DFT results

MnFeCo3Pd3 [C2/m, monoclinic] was studied in PBEsol, where its average distance between Pd and its 12 nearest neighbours equals 2.610 Å.

Within PBEsol, Co4PdPt2Mn2 [C2/m] is found to have an average distance between Pd and its 12 nearest neighbours of 2.622 Å and an average distance between Pt and its 12 nearest neighbours of 2.644 Å.

PdPt3Cu2Al2 [Fmm2] was studied in r2SCAN, where its average distance between Pd and its 12 nearest neighbours equals 2.701 Å.

FeAg4Pd2Cu2 [Cm, monoclinic] was studied in PBEsol, where its average distance between Pd and its 12 nearest neighbours equals 2.760 Å and its average distance between Ag and its 12 nearest neighbours equals 2.767 Å.